1. ZrGa2Al3, film, in (001) orientation,, about 12 Å thick (on the ordered crystal's own axes), with In for the outermost Al: PBEsol nearest-neighbor distance averaged over all atoms 2.674 Å, thickness d from the bottommost to the topmost atom 10.79 Å, distance from a substituted site to the nearest host atom in the film 2.769 Å
2. ZrTa5C6 (010) (No. 65), 6.7 Å film: r²SCAN nearest-neighbor distance averaged over all atoms 2.180 Å, distance between the top and bottom atomic planes of the slab 4.705 Å, closest atom–atom distance 2.098 Å
3. ErTiGe (100) (No. 129), 4.0 Å film: PBEsol nearest-neighbor distance averaged over all atoms 2.692 Å, distance between the top and bottom atomic planes of the slab 2.253 Å, closest atom–atom distance 2.610 Å
4. ordered In0.5Ga0.5As (010) (No. 26), 7.2 Å film: HSE06 nearest-neighbor distance averaged over all atoms 2.527 Å, distance between the top and bottom atomic planes of the slab 5.274 Å, closest atom–atom distance 2.506 Å
5. Hf4CuGa (101) (No. 124), 6.1 Å film: r²SCAN nearest-neighbor distance averaged over all atoms 2.699 Å, distance between the top and bottom atomic planes of the slab 4.491 Å, closest atom–atom distance 2.574 Å
6. Bi2Te2Se (010) (No. 11), 8.7 Å film: HSE06 nearest-neighbor distance averaged over all atoms 2.806 Å, closest atom–atom distance 2.651 Å
7. Y2NiGe6 (010) (No. 38), 7.9 Å film: r²SCAN nearest-neighbor distance averaged over all atoms 2.524 Å, distance between the top and bottom atomic planes of the slab 6.888 Å, closest atom–atom distance 2.279 Å
8. Si2CGe (100) (No. 5), 6.9 Å film: r²SCAN nearest-neighbor distance averaged over all atoms 1.968 Å, distance between the top and bottom atomic planes of the slab 6.251 Å, closest atom–atom distance 1.792 Å
9. VPt3S2Se6 (No. 6), free-standing 2D crystal, 1 layer: rVV10 nearest-neighbor distance averaged over all atoms 2.469 Å, thickness d from the bottommost to the topmost atom 3.245 Å, lattice parameter a 3.654 Å, unit-cell parameter b 12.42 Å
10. GaAs (P42/mnm), (100) surface, 10.4 Å film: HSE06 nearest-neighbor distance averaged over all atoms 2.424 Å, distance between the top and bottom atomic planes of the slab 8.307 Å, closest atom–atom distance 2.376 Å
11. ordered Cd0.5Hg0.5S0.25Se0.75 (11-20) (No. 156), 6.4 Å film: r²SCAN nearest-neighbor distance averaged over all atoms 2.554 Å, distance between the top and bottom atomic planes of the slab 4.720 Å, closest atom–atom distance 2.436 Å
12. V10Mo (100) (No. 12), 15.9 Å film: r²SCAN nearest-neighbor distance averaged over all atoms 2.470 Å, distance between the top and bottom atomic planes of the slab 15.09 Å, closest atom–atom distance 2.258 Å
13. Ba2ZnIn (110) (No. 225), 14.5 Å film: r²SCAN nearest-neighbor distance averaged over all atoms 3.475 Å, distance between the top and bottom atomic planes of the slab 11.93 Å, closest atom–atom distance 3.371 Å
14. ScZrBi, (001) film, about 8 Å thick (on the ordered crystal's own axes), with Li for the outermost Sc: PBEsol nearest-neighbor distance averaged over all atoms 2.994 Å, thickness d from the bottommost to the topmost atom 4.940 Å, distance from a substituted site to the nearest host atom in the film 2.997 Å
15. TiPt (P4/mmm), (110) surface, 13.8 Å film: r²SCAN nearest-neighbor distance averaged over all atoms 2.745 Å, distance between the top and bottom atomic planes of the slab 12.21 Å, closest atom–atom distance 2.688 Å
16. Sc4RhInGa2 (10-10) (No. 166), 4.1 Å film: r²SCAN nearest-neighbor distance averaged over all atoms 2.717 Å, distance between the top and bottom atomic planes of the slab 3.523 Å, closest atom–atom distance 2.381 Å
17. YNiZn3 (P21/m), (010) surface, 8.0 Å film: PBEsol nearest-neighbor distance averaged over all atoms 2.468 Å, distance between the top and bottom atomic planes of the slab 6.176 Å, closest atom–atom distance 2.385 Å
18. WMoIrAg, film, in (001) orientation,, about 10 Å thick (on the ordered crystal's own axes), with Nb for the outermost Mo: PBEsol nearest-neighbor distance averaged over all atoms 2.725 Å, thickness d from the bottommost to the topmost atom 7.989 Å, distance from a substituted site to the nearest host atom in the film 2.713 Å
19. Sr2CuGa (11-20) (No. 160), 6.5 Å film: r²SCAN nearest-neighbor distance averaged over all atoms 2.777 Å, distance between the top and bottom atomic planes of the slab 4.327 Å, closest atom–atom distance 2.403 Å
20. VRhAs, film, in (100) orientation,, about 12 Å thick, with Sb for the outermost As: PBEsol (remark: doubtful) nearest-neighbor distance averaged over all atoms 2.441 Å, thickness d from the bottommost to the topmost atom 12.97 Å, distance from a substituted site to the nearest host atom in the film 2.583 Å
21. TiRu2Si (110) (No. 225), 6.3 Å film: r²SCAN nearest-neighbor distance averaged over all atoms 2.524 Å, distance between the top and bottom atomic planes of the slab 4.296 Å, closest atom–atom distance 2.472 Å
22. Pd5Ge (C2/m), (110) surface, 4.4 Å film: r²SCAN nearest-neighbor distance averaged over all atoms 2.457 Å, distance between the top and bottom atomic planes of the slab 2.566 Å, closest atom–atom distance 2.417 Å
23. TaMoN2 (P-3m1), (11-20) surface, 8.6 Å film: PBEsol nearest-neighbor distance averaged over all atoms 2.100 Å, distance between the top and bottom atomic planes of the slab 6.939 Å, closest atom–atom distance 2.027 Å
24. GaAl2As3 (Pmn21), (100) surface, 10.0 Å film: HSE06 nearest-neighbor distance averaged over all atoms 2.440 Å, distance between the top and bottom atomic planes of the slab 8.488 Å, closest atom–atom distance 2.418 Å